Computed values

TlGa3Al2As6 in P3m1; DFT (r2SCAN) (remark: without LO-TO splitting); highest Γ-point phonon frequency: 375 1/cm
Ag4SiGeO6 in Cm; DFT (r2SCAN); formation enthalpy: -1.2 eV atom⁻¹
Al6P2AsSb3 in P3m1, +1.5% equibiaxial strain in (11-20); PET-OMAD-S (machine-learned potential); average volume per atom: 25 Å³/atom
LiAg2NbSe4 in P-42m; hybrid DFT (HSE06); average volume per atom: 31 Å³/atom
copper indium diselenide in R3m; DFT-PBEsol; computed energy gap: 0.0 eV; vs observed: CuInSe2 (chalcopyrite, I-42d): band gap = 0.99 eV
Sn2GeSi in C2; hybrid DFT (HSE06); computed minimum direct energy gap: 0.600 eV
SSe2 in P4_12_12; PBE0-1/3; computed energy gap: 2.3 eV
TiZn2Ga in P4/mmm, keeping the VZn2Ga lattice; hybrid DFT (HSE06) (remark: without LO-TO splitting); highest Γ-point phonon frequency: 314 1/cm